At the GGA-PBE level, orthorhombic Cu2NiSn [No. 38] ([010] axis strained uniaxially by +2.4%) shows an electronic density of states near the Fermi level (within about 0.2 eV) of 0.448 states/eV per atom. At the GGA-PBEsol level, Al5BN6 [R3] (-1.2% uniaxial strain along [0001]) shows a mean lateral strain ε_lat of 0.261 %. At the GGA-PBE level, NaNbO3 [Pm-3m] shows a theoretical E_gap of 1.65 eV. In the lab, it shows an optical gap of 3.29 eV (cubic, powder, polymerised gel synthesis, UV-visible absorption). According to GGA-PBE, trigonal In3As2Sb [No. 156] has a formation energy of -0.18 eV/atom.